Computed values

Cs3PO4 in R3
functional: DFT (r2SCAN)
magnetic moment per atom: 0.00 μB per atom